compound	case	functional	remark	dissociation energy D_0 [eV]
gas-phase dissociation AlCl(OSiMe3)⁺ (rearranged) → AlCl + OSiMe3⁺ (rearranged)	-	ωB97M-V//ωB97X-D3(BJ)	not checked against measurements	2.80
the gas-phase dissociation IrCp(C2Me2)(CO)⁺ → Ir(C2Me2)(CO) + Cp⁺	C2Me2: 2-butyne	ωB97M-V//ωB97X-D3(BJ)	not checked against measurements	5.34